Simulation summary

We ran MACE-MPA-0 (machine-learned potential) on SrNiCuZn (R3m) and found that its enthalpy of formation is -0.19 eV/atom.

When Pb2SnSTe2 (I4/mmm) is calculated with r2SCAN meta-GGA, the enthalpy of formation is -0.40 eV/atom.

When Ge2Nb2O7 (C2/m) is calculated with GGA-PBEsol, the enthalpy of formation is -2.06 eV/atom.

We ran TM on TiMnGaC (P-6m2) (remark: doubtful: it includes the strain energy of another functional's geometry) and found that its enthalpy of formation is -0.52 eV/atom.

We ran HSE06 hybrid DFT on SrP (P63/mmc) (started as NiAs type) (remark: doubtful: it includes the strain energy of another functional's geometry) and found that its enthalpy of formation is -0.56 eV/atom.

We ran MACE-MPA-0 (machine-learned potential) on Ti2TaNbRu2Al10 (I4/mmm) and found that its enthalpy of formation is -0.35 eV/atom.

When LaIr2Al2 (I4/mmm) is calculated with SCAN (remark: doubtful: it includes the strain energy of another functional's geometry), the enthalpy of formation is -0.97 eV/atom.

When Na2TlPS4 (I-42m) is calculated with DFT-LDA, the enthalpy of formation is -0.83 eV/atom.

We ran GGA-PBEsol on Pd5Mn2Sb (I4/mmm) (remark: not the ground state) and found that its enthalpy of formation is -0.26 eV/atom.

When TaIr6Ni2 (C2/m) is calculated with r2SCAN meta-GGA, the enthalpy of formation is -0.24 eV/atom.

When Nb5MnAu4 (P4/mmm) is calculated with BEEF-vdW (remark: doubtful: it includes the strain energy of another functional's geometry), the enthalpy of formation is -0.02 eV/atom.

When Ca2AsH (P4/nmm) is calculated with PET-OMat-S (machine-learned potential), the enthalpy of formation is -0.94 eV/atom.

We ran GGA-PBEsol on Ca2Cu2AsSb (Ama2) and found that its enthalpy of formation is -0.74 eV/atom.

We ran HSE06 hybrid DFT on La6Al2NO (Fm-3m) (remark: doubtful: it includes the strain energy of another functional's geometry) and found that its enthalpy of formation is -1.18 eV/atom.

When MoNi3Co2 (P-6m2) is calculated with RPA@PBEsol (remark: doubtful: it includes the strain energy of another functional's geometry), the enthalpy of formation is 0.08 eV/atom.

We ran GGA-PBEsol on PdAu2Zn5 (I4/mmm) and found that its enthalpy of formation is -0.27 eV/atom.